{"compound": "LiIrO2", "space_group": "P-3m1", "method": "r2SCAN+D3(BJ)-ATM", "enthalpy of formation [eV per atom]": -1.14}